Computed values

Task: estimate the DD-RSH-CAM result for the point defect C<sub>N</sub> in Al<sub>7</sub>BN<sub>8</sub> (space group Cm) (ordered alloy, Wyckoff position 2a, neighbors: 1 B + 3 Al, mean distance 1.83 Å).
Answer: d<sub>min</sub>(C–B), q = 0 1.63 Å, displacement of C from the lattice site in charge state 0 0.09 Å, d<sub>min</sub>(C–B), q = -1 1.54 Å and displacement of C from the lattice site in charge state -1 0.07 Å